DFT results

lithium tantalum niobium oxide Li2TaNbO6 in R3, O_i^{0} center, 40-atom cell
functional: PBE0@PBE
calculated maximum bandgap in the neighbourhood of the Fermi energy: 5.626 eV
calculated energy separation between the highest filled and lowest empty states: 5.626 eV

BiSbSe3 in R3m
functional: HSEsol
calculated lowest direct band-gap energy E_dir: 0.479 eV

KAg2SbTe4 in I-42m, (100)-oriented surface, 11.0 Å film
functional: PBEsol
ionization potential: 4.7 eV

SnGe2N4 in P21/m
functional: PET-OMAD-S (machine-learned potential)
enthalpy of formation: 0.0 eV/atom

ZrSnGeSi3N8 in R3m, Vac_N^{0} center (next to 3 Si and 1 Sn), 28-atom cell
functional: r²SCAN
mean outward relaxation of the nearest neighbours around the defect: 0.061 angstrom
maximum atomic displacement in the host lattice: 0.205 angstrom

iron boride Fe2B in I4/mcm, Vac_B^{0} center, 24-atom cell, B-rich
functional: r²SCAN
remark: doubtful: it includes the strain energy of another functional's geometry
defect formation enthalpy ΔH_f: 1.6 eV

magnesium zinc selenide MgZnSe2 in P63mc
functional: AM05
harmonic mean of the directional hole effective masses: 0.351 m_e
Voigt–Reuss–Hill shear modulus: 19.04 GPa
Young's modulus E in the Hill approximation: 50.74 GPa
elastic modulus C11: 76.77 GPa
elastic modulus C12: 39.09 GPa

tantalum niobium carbide TaNbC2 in P-3m1
functional: PBE
a-axis lattice constant: 3.708 angstrom
unit cell dimension c: 8.869 angstrom

platinum nickel germanide PtNiGe2 in Pmn21, (100)-oriented surface, 3.6 Å film
functional: PBEsol
electronic density of states near the Fermi level (within about 0.4 eV): 0.489 states/eV per atom

Ru-Cu-Al compound RuCuAl3 in I4mm, Pb_Al center (next to 2 Al, 4 Cu and 4 Ru), 1 in 15
functional: PBE
remark: doubtful
electronic density of states near the Fermi level (within about 0.4 eV): 0.354 states/eV per atom

Ga3AlPSb3 in Cm
functional: PET-OMat-S (machine-learned potential)
Voigt–Reuss–Hill shear modulus: 30.90 GPa
Young's modulus E in the Hill approximation: 77.06 GPa
isotropic Poisson ratio (VRH): 0.247
H_V (empirical estimate): 4.665 GPa

Cr3Si-type Mo3Os, Os_Mo^{0} center, 32-atom cell, Mo-rich
functional: r²SCAN
defect formation enthalpy ΔH_f: 0.3 eV

LiSiNO in Pca21, (100) surface, 13.0 Å film
functional: WC
remark: doubtful: it includes the strain energy of another functional's geometry
specific surface energy: 1.8 J/m2

rutile VO2 in P42/mnm, (100) surface, 13.7 Å film
functional: PBEsol
remark: doubtful: it includes the strain energy of another functional's geometry
specific surface energy: 0.7 J/m2

Ga2TeSe, 2D sheet
functional: r²SCAN
a-axis lattice constant: 3.933 angstrom
average nearest-neighbour interatomic distance: 2.504 angstrom
vertical distance between the top and bottom atoms: 4.846 angstrom
average nearest-neighbor distance around Se (CN = 3): 2.517 angstrom

HfSiC2 in P3m1, (11-20)-oriented surface, 5.0 Å film
functional: PBE
work function Φ: 3.6 eV

Hf3ZrS2Se4Te2, 2D sheet
functional: r2SCAN+rVV10
remark: doubtful: it includes the strain energy of another functional's geometry
ΔE_mix vs. isostructural 2D Hf2SSe2Te and 2D Zr2SSe2Te: -0.265 meV/atom

Li-Ni-Al compound LiNiAl2 in Fm-3m, (110)-oriented surface, 8.3 Å film
functional: PBEsol
work function Φ: 3.7 eV

RuIr in Pmmn, (001) surface, 19.0 Å film
functional: MACE-MPA-0 (machine-learned potential)
specific surface energy: 3.5 J/m2

In-Ga-Bi compound InGaBi2 in P3m1
functional: MACE-MPA-0 (machine-learned potential)
remark: without LO-TO splitting
highest-frequency Γ mode without LO–TO splitting: 155 cm⁻¹

gallium aluminum indium oxide Ga2AlInO6 in R3
functional: PBE
remark: doubtful: it includes the strain energy of another functional's geometry
energy of mixing ΔE_mix (reference states: GaAlO3 and GaInO3, both in space group R-3): 29.72 meV/atom

Ba4SnPbO8 in Cmmm
functional: SevenNet-l3i5 (machine-learned potential)
V/N: 18 Å³ per atom

Mn-Fe-Ni compound MnFeNi in P3m1
functional: BLYP
V/N: 11 Å³ per atom

TaNb2CN2 in Immm
functional: PET-OMat-S (machine-learned potential)
lowest zone-center optical phonon frequency (negative if imaginary): 100.9 cm⁻¹